Calculated properties

r²SCAN run on Ba2Sr2PBr5 (Immm) (remark: doubtful) finished: hole effective mass mh* harmonically averaged over directions = 0.995 m_e
r²SCAN run on barium strontium yttrium oxide BaSrY2O5 (Cm) (remark: doubtful) finished: hole effective mass mh* harmonically averaged over directions = 1.450 m_e
r²SCAN run on BaSr3N2FBr (P2/m) (remark: doubtful) finished: hole effective mass mh* harmonically averaged over directions = 4.454 m_e
r²SCAN run on Cd2 Mg1 S1 Se2 (Immm) finished: hole effective mass mh* harmonically averaged over directions = 0.500 m_e
r²SCAN run on Ge1 O8 Si1 Sn2 (P2/m) finished: hole effective mass mh* harmonically averaged over directions = 1.415 m_e, maximum phonon frequency at Γ (simulation cell) = 865.3 1/cm
TASK run on La1 Na2 S2 Sb1 Te2 (P2/m) (remark: doubtful) finished: hole effective mass mh* harmonically averaged over directions = 0.534 m_e
DFT-LDA run on Cd4 Mg1 Se1 Te4 (Cm) finished: hole effective mass mh* harmonically averaged over directions = 0.176 m_e
rVV10 run on molybdenum rhenium sulfide MoReS4 (Pm), 2D sheet, 1 layer finished: hole effective mass mh* harmonically averaged over directions = 1.112 m_e
r2SCAN+rVV10 run on manganese platinum sulfide Mn3PtS8 (R-3m), 2D sheet, 2 layers finished: hole effective mass mh* harmonically averaged over directions = 0.702 m_e, max. atomic spin moment ms = 3.128 μB
TM run on scandium indium sulfide ScInS3 (Cmc2_1) finished: hole effective mass mh* harmonically averaged over directions = 0.773 m_e
BEEF-vdW run on Pb6 S2 Se1 Te3 (C2) (remark: doubtful) finished: hole effective mass mh* harmonically averaged over directions = 0.137 m_e
SCAN+rVV10 run on BaSr2CaO4 (P4/mmm) finished: hole effective mass mh* harmonically averaged over directions = 0.840 m_e
r²SCAN run on Ba3 Se1 Sr1 Te3 (Amm2) finished: hole effective mass mh* harmonically averaged over directions = 0.439 m_e, GH = 19.86 GPa, Hill Young's modulus EH = 49.68 GPa, enthalpy of mixing ΔH_mix from the Cmmm end members Ba4SeTe3 and Sr4SeTe3 = 13.59 meV/atom, νH = 0.251, speed of sound (longitudinal, polycrystalline) = 3.489 km/s
rVV10 run on Hf1 O6 Si1 Sn2 (R3) finished: hole effective mass mh* harmonically averaged over directions = 0.516 m_e, GH = 27.89 GPa, Hill Young's modulus EH = 69.67 GPa, elastic stiffness constant C11 = 181.8 GPa, elastic stiffness constant C12 = 68.04 GPa
GGA-PBEsol run on Cs1 K1 Na2 Se1 Te1 (Pm) finished: hole effective mass mh* harmonically averaged over directions = 1.050 m_e, enthalpy of mixing ΔH_mix from the P21/m end members CsKNa2Te2 and CsKNa2Se2 = 8.568 meV/atom
GGA-PBEsol run on Ca2 Cl2 S1 (R-3m) finished: hole effective mass mh* harmonically averaged over directions = 0.975 m_e